Computed values

hexagonal BN (0001)/ZnTiO3 (0001) by r2SCAN+rVV10 -> work of separation 0.542 J/m², shortest distance across 2.47 Å, interface dipole -1.13 eV
CrN (100)/TiO2 (100) [P42/mnm] by r2SCAN+rVV10 -> work of separation 1.57 J/m², shortest distance across 1.92 Å, interface dipole -1.31 eV
Ibam Ba2ZnAs2(010) on Fm-3m MgO(100) by r2SCAN+rVV10 -> work of separation 0.488 J/m², shortest distance across 2.98 Å, interface dipole -0.0842 eV
TiSi2 (111) [Fddd]/hexagonal Si3N4 (10-10), coincidence cell 2 by r2SCAN+rVV10 (remark: this method failed a lab check: work of separation) -> work of separation 2.02 J/m²
Ba3W2O9 (01-12)/Ta3N5 (001) by r2SCAN+rVV10 -> work of separation 0.956 J/m², shortest distance across 2.05 Å, interface dipole -0.859 eV
rhombohedral CuAlO2 (01-12)/cubic HfO2 (110) by r2SCAN+rVV10 -> work of separation 1.36 J/m², shortest distance across 1.77 Å, interface dipole 1.09 eV
PbTe (110)/ZnSe (110) by r2SCAN+rVV10 -> work of separation 0.298 J/m², shortest distance across 2.71 Å, interface dipole -0.475 eV
V3B2 (201)/Au (110) by r2SCAN+rVV10 -> work of separation 3.24 J/m², shortest distance across 2.21 Å, contact potential -0.451 eV
TiC (100)/CuAl2 (211) by r2SCAN+rVV10 -> work of separation 2.36 J/m², shortest distance across 1.95 Å, contact potential 0.342 eV
Fm-3m CaSe(100) on Cmc21 BaZnF4(010) by r2SCAN+rVV10 -> work of separation 0.772 J/m², shortest distance across 2.27 Å, interface dipole 0.762 eV
V2B3 (010)/Cu (110), coincidence cell 2 by r2SCAN+rVV10 -> work of separation 3.88 J/m², shortest distance across 2.13 Å, contact potential -0.420 eV
Ag (100)/Ba4Ta2O9 (0001) by r2SCAN+rVV10 (remark: this method failed a lab check: work of separation) -> work of separation 0.281 J/m²
ScVO4 (101)/Si (110) by r2SCAN+rVV10 -> work of separation 1.12 J/m², shortest distance across 1.72 Å, interface dipole -1.16 eV
P6/mmm La10Si8O3(10-10) on Fm-3m Au(110) by r2SCAN+rVV10 -> work of separation 2.98 J/m², shortest distance across 2.36 Å, contact potential -2.13 eV
MgAl2Se4 (0001)/NdNbO4 (110), coincidence cell 2 by r2SCAN+rVV10 -> work of separation 0.356 J/m², shortest distance across 3.21 Å, interface dipole 0.0744 eV
MgPd (110)/tetragonal GeO2 (110) by r2SCAN+rVV10 (remark: this method failed a lab check: work of separation) -> work of separation 1.71 J/m²